Computed values

transition-state theory on rev-vdW-DF2//r²SCAN+rVV10 (no better than guessing on published processes) run on bare Ru(0001) surface relative to amorphous HfO2 with 6.7 OH nm⁻², initial uptake of trichloro(cyclopentadienyl)hafnium after the inhibitor bis(dimethylamino)dimethylsilane (100 Pa; a layer with a one-molecule gap in each cell wherever it stays), p_precursor = 10 Pa (remark: this method missed its lab check on sticking probabilities; first steps on ideal surfaces, not a film's selectivity; one patch of a glass that a learned potential made; the limits are for a further step that takes 1 s or no time; this approach missed its lab check on selectivity; uptake on HfO2 may be too high; uptake on Ru(0001) may be too high) finished: lower bound on log10 of the ratio of uptake rates, Ru(0001) to HfO2, at 350 °C = 0.2, upper bound for the uptake rate on Ru(0001) relative to that on HfO2, as log10, at 350 °C = 2.6